Calculated properties

Y2ScAlO6 (P-6m2), (11-20) surface, 5.3 Å film | PBEsol | E_vac − E_CBM: 1.9 eV
CrSBr (No. 59), freestanding sheet, 2 layers | LDA | E_vac − E_CBM: 5.6 eV
ZrTiSi2 (No. 26), neutral V_Zr center, 32-atom cell | PBE | density of electronic states g(E) within roughly 0.4 eV on either side of the Fermi level: 0.461 states/eV per atom
Sc6CdIn (No. 187), Zr_Sc center (site 2 of 2), 1 in 18 | PBEsol (remark: doubtful: the average over energy may be far from the value at the Fermi level itself, and can even change the other way) | density of electronic states g(E) within roughly 0.4 eV on either side of the Fermi level: 1.357 states/eV per atom
NaScN2I2 (P4/mbm) | PBEsol | density of electronic states g(E) within roughly 0.4 eV on either side of the Fermi level: 0.371 states/eV per atom
Hf3WO8 (P1) | SevenNet-0 (machine-learned potential) | B0: 155 GPa
SrMn2P2 (No. 164) | rSCAN | density of electronic states g(E) within roughly 0.4 eV on either side of the Fermi level: 0.609 states/eV per atom | spin polarization around the Fermi energy: -5.05 % | maximum site-projected spin moment: 2.551 μB
ScAlSb2 (No. 160), Zr_Sc center, 1 in 7 | r2SCAN (remark: doubtful) | net spin magnetisation per cell: 0.250 μB | maximum site-projected spin moment: 0.066 μB
HfO2 (P-3m1), F substituting for O, 1 in 18 | LDA (remark: doubtful: it includes the strain energy of another functional's geometry) | energy of substitution: 1.4 eV
TaNb4N5 (No. 187), C_N center (site 3 of 3), 20% C | LDA | density of electronic states g(E) within roughly 0.4 eV on either side of the Fermi level: 0.323 states/eV per atom
Ru3Ga4 (No. 12), Ag_Ru center (8-fold site), under -0.5% of biaxial strain in the (100) plane, 16.7% Ag | PBEsol | unit-cell edge length a: 12.04 Å | cell parameter along the b axis: 4.047 Å | unit-cell edge length c: 5.072 Å | average of the 8 shortest interatomic distances from the doping site: 2.667 Å | change in cell volume per atom: 3.813 %
MgZnGe2Te6 (No. 6) | PET-OMAD-S (machine-learned potential) | maximum phonon frequency at Γ (simulation cell): 261.1 cm^-1